Simulation summary

Within HISS, oxygen vacancy near the a-Al2O3/a-InGaZn4O7 interface (6.4 Å into the amorphous InGaZn4O7 from interface 1, at a site bonded to 1 Ga + 1 In + 2 Zn) (remark: one site in one model; the glass itself may hold the carrier; not converged with the cell's size; a lower structure may be missing; the same calculation in HSE06 missed its lab check) is found to have a (+2/0) charge transition level above the VBM of amorphous InGaZn4O7 of 2.61 eV.
Within HISS, Hf-site Ga near the a-HfO2/a-InGaZn4O7 interface (0.7 Å into the amorphous HfO2 from interface 1, at a site bonded to 5 O) (remark: one site in one model; a metastable level in HSE06; the same calculation in HSE06 missed its lab check) is found to have a (+1/0) charge transition level above the VBM of amorphous InGaZn4O7 of 2.09 eV and a (0/-1) charge transition level above the VBM of amorphous InGaZn4O7 of 1.46 eV.